reaction Pt(CH3)2(CO)2(g) + SiH3CH3(g) → PtSi(s) + 2 CO(g) + 3/2 H2(g) + 3 CH3(g) / RPBE//rev-vdW-DF2 (remark: this method missed its lab check, putting depositions too far uphill) / ΔE_el for the reaction: 4.80 eV / Gibbs reaction energy at 200 °C, all gases at 1 bar each: 1.49 eV / Gibbs reaction energy at 300 °C, all gases at 1 bar each: 0.89 eV / Gibbs reaction energy at 400 °C, all gases at 1 bar each: 0.31 eV
reaction Mo(acac)3(g) + 9/2 CH3CH2OH(g) → Mo(s) + 21/2 CH3CHO(g) + 3/2 C2H4(g), acac: acetylacetonate / r2SCAN+rVV10//rev-vdW-DF2 (remark: this method missed its lab check, putting depositions too far uphill) / ΔE_el for the reaction: 8.63 eV / Gibbs reaction energy at 200 °C, all gases at 1 bar each: 2.20 eV / Gibbs reaction energy at 300 °C, all gases at 1 bar each: 1.05 eV / Gibbs reaction energy at 400 °C, all gases at 1 bar each: -0.09 eV
process that consumes IrF6(g) and 3 H2(g) and evolves 6 HF(g) per atom of solid iridium deposited / rev-vdW-DF2 (remark: this method missed its lab check, putting depositions too far uphill) / ΔE_el for the reaction: -5.99 eV / Gibbs reaction energy at 200 °C, all gases at 1 bar each: -7.20 eV / Gibbs reaction energy at 300 °C, all gases at 1 bar each: -7.52 eV / Gibbs reaction energy at 400 °C, all gases at 1 bar each: -7.85 eV
reaction Ru(cod)(CO)3(g) + 2 HCHO(g) → Ru(s) + 4 C2H2(g) + 5 CO(g) + 4 H2(g), cod: 1,5-cyclooctadiene / optB88-vdW//rev-vdW-DF2 (remark: this method missed its lab check, putting depositions too far uphill) / ΔE_el for the reaction: 12.82 eV / Gibbs reaction energy at 200 °C, all gases at 1 bar each: 4.35 eV / Gibbs reaction energy at 300 °C, all gases at 1 bar each: 2.87 eV / Gibbs reaction energy at 400 °C, all gases at 1 bar each: 1.37 eV